compound & symmetry & functional & heat of formation [eV per atom] \\
\hline
MgSn(BO$_{3}$)$_{2}$ & R$\bar{3}$c, No. 167 & DFT-r2SCAN & -2.47 \\